Simulation summary

Q: What does HSE06 give for YAg(SO$_{4}$)$_{2}$ in P2$_{1}$/m?
A: The theoretical direct gap E$_{g}$^dir is 5.83 eV and the theoretical band gap including spin-orbit coupling is 5.01 eV.

Q: What does HSE06 give for Hg(AsF$_{6}$)Cl in C2?
A: The theoretical direct gap E$_{g}$^dir is 3.79 eV, the theoretical band gap including spin-orbit coupling is 3.67 eV and the theoretical min. direct gap (incl. SOC) is 3.75 eV.

Q: What does HSE06 give for U$_{3}$O$_{8}$(OH)$_{2}$ in P$\bar{1}$?
A: The theoretical direct gap E$_{g}$^dir is 4.07 eV, the theoretical band gap including spin-orbit coupling is 3.64 eV and the theoretical min. direct gap (incl. SOC) is 3.75 eV.

Q: What does HSE06 give for C6H9N3OS in P21/c?
A: The theoretical direct gap E$_{g}$^dir is 4.24 eV and the theoretical band gap including spin-orbit coupling is 4.24 eV.

Q: What does r²SCAN+rVV10 give for AlBr3 in P21/c?
A: The theoretical direct gap E$_{g}$^dir is 4.58 eV.

Task: estimate the HSE06 result for Ag2ZnScF7 in Imm2.
Answer: theoretical direct gap E$_{g}$^dir 4.06 eV and theoretical band gap including spin-orbit coupling 3.91 eV

Task: estimate the HSE06 result for C15H17NO4 in P-1.
Answer: theoretical direct gap E$_{g}$^dir 4.00 eV and theoretical band gap including spin-orbit coupling 3.90 eV

Q: What does HSE06 give for C$_{13}$H$_{10}$Br$_{2}$FNO in P$\bar{1}$?
A: The theoretical direct gap E$_{g}$^dir is 3.28 eV and the theoretical band gap including spin-orbit coupling is 3.18 eV.